r2SCAN+rVV10 predicts that PtGe2 [Pnnm] has a formation energy from the elements of -0.33 eV/atom.